Calculated properties

- monoclinic Cl4Si (space group P21/c): r2SCAN + spin-orbit coupling valence spin splitting 0.00 meV, valence spin splitting coefficient α 0.00 eV Å, conduction spin splitting 0.00 meV, conduction spin splitting coefficient α 0.00 eV Å
- rhombohedral C2GaLiO6 (space group R-3): r2SCAN + spin-orbit coupling valence spin splitting 0.00 meV, valence spin splitting coefficient α 0.00 eV Å, conduction spin splitting 0.00 meV, conduction spin splitting coefficient α 0.00 eV Å
- spinel CdO4Rh2: r2SCAN + spin-orbit coupling valence spin splitting 0.00 meV, valence spin splitting coefficient α 0.00 eV Å, conduction spin splitting 0.00 meV, conduction spin splitting coefficient α 0.00 eV Å
- rhombohedral CaI8Sr3 (space group R-3m): r2SCAN + spin-orbit coupling valence spin splitting 0.00 meV, valence spin splitting coefficient α 0.00 eV Å, conduction spin splitting 0.00 meV, conduction spin splitting coefficient α 0.00 eV Å